First-principles data

Task: estimate the ωB97X-D3(BJ) result for gaseous Ge(OH)(Me-amd)⁻ (doublet, rearranged, anion of: (N,N'-dimethylacetamidinato)(hydroxo)germanium).
Answer: Ge Hirshfeld charge -0.14 e and Ge Hirshfeld spin population 0.78

Q: What does rev-vdW-DF2//r2SCAN+rVV10 give for Ta(NMe2)5 adsorbed on bare Si(100), with buckled dimers (p(2×2)) (not dissociated, surface concentration 0.85E14 cm-2) (remark: the same calculation in r2SCAN+rVV10 missed its lab check; partly dissociated, with a bond stretched by over 18%; at best metastable, as a reacted form is lower in r2SCAN+rVV10)?
A: The ΔE_ads (negative means binding) is -1.90 eV.

Task: estimate the harmonic transition-state theory on optB88-vdW//rev-vdW-DF2 result for the reaction OOH* → OH* + O* on Ru(0001) (remark: the same calculation in rev-vdW-DF2 missed its lab check on barriers; a bond is so stretched that an adsorbate may be little more than its pieces; the path may not begin at the reactant's pose; no saddle was found on the path).
Answer: log10 of the rate constant of the forward reaction in s⁻¹ at 200 °C 12.9, log10 of the rate constant of the forward reaction in s⁻¹ at 300 °C 13.0 and log10 of the rate constant of the forward reaction in s⁻¹ at 400 °C 13.1

Task: estimate the B2GP-PLYP-D3(BJ)//ωB97X-D3(BJ) result for the Ni(NH2) + Cl⁻ channel of DEA to gaseous NiCl(NH2) (remark: not checked against measurements; spin-contaminated; an electronic state is unsure).
Answer: thermochemical threshold at 0 K 1.15 eV

Task: estimate the transition-state theory on r2SCAN+rVV10 result for the reaction MoO2Cl2 → MoO2Cl* + Cl* at a full inhibitor layer of 3-hexyne (bound by hexyne → C6H9* + ½ H2; 3.3 per nm²) on bare Mo(110) (1.54 nm² cell, gas at 10 Pa) (remark: not checked against measurements; from a constrained structure, not a true saddle; the top may be a constrained point on the way into the layer; with estimated vibrations).
Answer: log10(k_rev/s⁻¹) at 400 °C -5.0 and log10 of the reaction probability per surface collision at 400 °C -3.5

Q: What does HSE06 on r2SCAN geometries give for an O atom (bonded to 2 Ga and 2 Zn; 2.74 Å from the defect) at an O vacancy (charge 0; the missing O was bonded to 1 In, 1 Ga and 2 Zn; nearest metals Ga at 1.7 Å, Zn at 1.7 Å, Zn at 1.9 Å, In at 2.8 Å and Ga at 3.5 Å) in amorphous In-Ga-Zn oxide (In:Ga:Zn = 1:3:6) (remark: such values missed their lab check; a learned potential made the glass; the sign means little, as η is near 1)?
A: The NQCC C_Q for ¹⁷O is -2.66 MHz.

Task: estimate the r2SCAN on r2SCAN+rVV10 geometries result for an N atom (in C6H16N, which has no bond to the surface; bonded to H and 3 C; donating an H bond to O) of reacted NEt3 (turned into C6H16N (with H from the slab, with no bond to the surface)) on fully oxygen-covered TiN(111), with the O adatoms extending the N sublattice and a third of them carrying H (θ = 1.08 nm⁻²) (remark: an idealized termination; other products may be lower).
Answer: ground-state Bader charge of N -1.14 e

Q: What does PBE0-D3(BJ)/SMD//B3LYP-D4 give for the aqueous cleavage of the Zr-N bond of Zr(OH)3-NH2 (a cluster model of the oxidised surface of a nitride of Zr) by HF (3 further explicit waters, etchant at 1 mol/L, a path on which the metal first binds the new group) (remark: this method missed its lab check; the change with temperature is unreliable; the metal has fewer neighbors than in many solids, so may react far more easily than its film; the metal may hold too few waters; ωB97M-V's barriers on metals are below measured ones)?
A: The log₁₀(k_TST/s⁻¹) per bond (80 °C, [etchant] = 1 M) is 6.2.

Q: What does transition-state theory on ωB97M-V//r2SCAN+rVV10 give for the ligand transfer F* + BCl3 → Cl* + BFCl2, which hands Cl to a top Al atom (originally bonded to 3 O and 3 F) on fluorinated α-Al2O3(0001), with 15.3 F per nm² (1.37 nm² cell) (remark: r2SCAN+rVV10 missed its lab check on barriers; a surface atom is also pulled from its site)?
A: The log10 of the reaction rate per free site (s⁻¹) from the gas at 1 Torr and 150 °C is -26.8, the log10 of the reaction rate per free site (s⁻¹) from the gas at 1 Torr and 250 °C is -21.3, the log10 of the reaction rate per free site (s⁻¹) from the gas at 1 Torr and 350 °C is -17.5, the log10 k_ads→TS (s⁻¹) at 150 °C, adsorbed state as reactant is -19.4, the log10 k_ads→TS (s⁻¹) at 250 °C, adsorbed state as reactant is -13.4 and the log10 k_ads→TS (s⁻¹) at 350 °C, adsorbed state as reactant is -9.3.

Q: What does HSE06 (partly with r2SCAN force constants) + T-matrix and Boltzmann transport give for the B_C defect in 3C-SiC (defects of charge -1, ignoring scattering from mobile carriers) (remark: the same calculation in r2SCAN missed its lab check on dopants that give free carriers; the defect's scattering is probably a little low; the change in the bonds probably reaches beyond the atoms calculated)?
A: The phonon thermal conductivity at 300 K and a defect density of 1 × 10¹⁷ cm⁻³ is 541 W/m-K, the phonon thermal conductivity at 300 K and a defect density of 1 × 10¹⁸ cm⁻³ is 540 W/m-K, the κ_lat(300 K) at a defect concentration of 1×10¹⁹ cm⁻³ is 534 W/m-K, the lattice thermal conductivity κL (300 K, 1e20 defects/cm³) is 482 W/m-K and the phononic thermal conductivity at 300 K with 1 × 10²¹ defects per cubic centimetre is 319 W/m-K.

Q: What does r2SCAN give for Co migration by the vacancy mechanism in MoN (space group Pnma) (on Mo's site, paired with a vacancy of Mo, axes b < c < a) (remark: not checked against measurements; the perfect host can distort, which makes this less sure)?
A: The solute–vacancy binding energy (positive = attractive) is 0.03 eV.

Task: estimate the vdW-DF2 result for ZrCl4 on clean Co(0001) (not dissociated, surface concentration 1.19E14 cm-2).
Answer: min. d(Zr–Co), adsorbate Zr to surface Co 2.39 Å

Task: estimate the LAK on r2SCAN geometries result for an In atom (bonded to 4 O; 3.43 Å from the defect) at interstitial H (charge +1; as a hydroxyl; nearest metals In at 2.6 Å, In at 2.7 Å, In at 2.9 Å, In at 3.0 Å and In at 3.2 Å) in amorphous oxide of In and Zn in the atomic ratio 5:1 (remark: such values missed their lab check, which had only other elements; a learned potential made the glass).
Answer: QCC C_Q for In-115 -163 MHz

Q: What does ωB97X-D3(BJ) give for gaseous AlCl(NiPr2) (name: chloro(diisopropylamido)aluminium)?
A: The Al Hirshfeld charge is 0.37 e, the Cl Hirshfeld charge is -0.23 e, the Hirshfeld charge on the diisopropylamido ligand is -0.15 e, the Al Hirshfeld spin population is 0.80, the Cl Hirshfeld spin population is 0.10 and the Hirshfeld spin population on the diisopropylamido ligand is 0.10.

Q: What does optB88-vdW//rev-vdW-DF2 give for the TiSi(210) surface reaction TiBr2* → TiBr* + Br* (Si-terminated slab, cell edges b < c < a) (remark: the same calculation in rev-vdW-DF2 missed its lab check; the saddle has no imaginary mode on a rigid slab; the top lies below the separated reactants or products)?
A: The intrinsic activation energy of the surface step, from the adsorbed reactant is 0.96 eV.

Q: What does ωB97X-D3(BJ) give for the reactant complex of the gas-phase ligand exchange IrF6 + SiH3N(CH3)2 → Ir(N(CH3)2)F5 + SiH3F (quartet)?
A: The entropy difference ΔS vs. free reactants (298 K, 1 bar) is -137.9 J/(mol K), the sum of Hirshfeld charges on the atoms of the first reactant is -0.62 e and the summed atomic spin populations Σρ_spin of the reactant 1 fragment is 2.02.